First-principles data

According to r2SCAN+D3(BJ), a sheet of RhPCl2 (space group P3m1) (1 layer) (remark: doubtful) has an EA of 5.1 eV.
According to DFT-HSE06, the (010) surface of Cs2PdS2 (space group Immm) (14.7 Å film) has an EA of 2.5 eV.
At the DFT-r2SCAN level, the (11$\bar{2}$0) face of CaLaAsSe (space group R3m, No. 160) (12.8-Å-thick slab) shows an EA of 2.9 eV.
At the DFT (LDA) level, the (10-10) surface of LiTl2TiCl6 (space group R-3) (4.0 Å film) (remark: doubtful: the smearing may have much effect on the result) shows an EA of 3.9 eV.
At the r2SCAN+rVV10 level, a freestanding sheet of YHBrI (remark: doubtful) shows an EA of 2.6 eV.
According to DFT-r2SCAN, a freestanding sheet of Y$_2$GeCl$_2$ has an EA of 4.0 eV.
According to DFT-r2SCAN, the (001) face of Rb$_2$K$_2$OBr$_2$ (space group I4/mmm, No. 139) (8.6-Å-thick slab) has an EA of 0.9 eV.
At the DFT-PBEsol level, the (001) face of Hf$_3$N$_4$ (space group C2/m, No. 12) (10.8-Å-thick slab) shows an EA of 3.7 eV.
According to r2SCAN-L, the (001) face of Ra$_2$GeO$_4$ (space group I4/mmm, No. 139) (6.7-Å-thick slab) has an EA of 0.8 eV.
At the DFT-PBEsol level, the (101) surface of Rb2TeCl2Br4 (space group I4/m) (12.2 Å film) shows an EA of 3.9 eV.
At the vdW-DF3-opt1 level, the (001) face of Ba$_2$Si (space group Pnma, No. 62) (10.0-Å-thick slab) shows an EA of 2.2 eV.
According to DFT (LDA), the (11$\bar{2}$0) face of Cd$_2$Hg$_3$S$_2$Te$_3$ (space group R3m, No. 160) (8.8-Å-thick slab) has an EA of 4.6 eV.
According to r2SCAN+D3(BJ)-ATM, the (010) face of MgZnS$_2$ (space group Pnma, No. 62) (9.1-Å-thick slab) has an EA of 3.2 eV.
At the DFT-HSE06 level, the (010) surface of InAl2P3 (space group Cc) (5.9 Å film) shows an EA of 4.6 eV.
At the HSE12 level, a (0001)-cut slab of Li$_2$NiO$_2$ (thickness ≈ 10 Å) shows an EA of 0.8 eV.
According to PBEsol+D3(BJ), the (110) face of In$_2$SeS (space group Pmn2$_1$, No. 31) (7.6-Å-thick slab) has an EA of 4.8 eV.
At the DFT (LDA) level, a freestanding sheet of WSe$_2$ shows an EA of 3.7 eV.
According to vdW-DF2, a sheet of Sn2PtSe6 (space group P-31m) (1 layer) has an EA of 4.9 eV.
According to DFT-HSE06, the (101) face of LaZnPO (space group P4/nmm, No. 129) (10.9-Å-thick slab) has an EA of 1.3 eV.
At the DFT-HSE06 level, the (100) surface of SrSeO3 (space group Pnma) (6.2 Å film) shows an EA of 0.9 eV.
At the DFT-HSE06 level, the (100) surface of Rb2MgClBr3 (space group Immm) (10.0 Å film) shows an EA of 1.7 eV.
At the DFT-r2SCAN level, the (11-20) surface of MgPbSnSe3 (space group P3m1) (6.2 Å film) shows an EA of 4.0 eV.
At the HISS level, the (010) surface of PbSnSSe (space group Cm) (8.5 Å film) shows an EA of 4.0 eV.
At the DFT-r2SCAN level, a (110)-cut slab of In$_2$PSb (thickness ~9 Å, N replacing the outermost P atoms) shows an EA of 4.2 eV.
According to DFT-PBEsol, the (100) surface of Ge3Si2C (space group I-4m2) (7.4 Å film, hydrogen-capped) has an EA of 3.7 eV.
At the TPSS level, the (10$\bar{1}$0) face of SrCa$_2$O$_3$ (space group P$\bar{3}$m1, No. 164) (12.0-Å-thick slab) shows an EA of 2.1 eV.
At the DFT-PBEsol level, the (110) face of half-Heusler ZrNiGe (8.2-Å-thick slab) shows an EA of 3.8 eV.
At the r2SCAN+rVV10 level, the (001) face of SrMoO$_4$ (space group P2$_1$/c, No. 14) (7.0-Å-thick slab) shows an EA of 3.3 eV.
At the DFT-r2SCAN level, a (010) film of Ag2Cu2TeO6 (about 9 Å thick (on the ordered crystal's own axes)) (remark: not the ground state) shows an EA of 5.0 eV.
At the optB88-vdW level, a freestanding sheet of InRhF$_6$ (space group C2/m, No. 12) (thickness 1 layer) shows an EA of 6.0 eV.
At the DFT-HSE06 level, the (010) face of KCl$_2$ (space group C2/m, No. 12) (6.5-Å-thick slab) shows an EA of 2.5 eV.
At the DFT-PBEsol level, the (100) face of MgZn$_4$S$_4$Se (space group Imm2, No. 44) (7.7-Å-thick slab) shows an EA of 3.6 eV.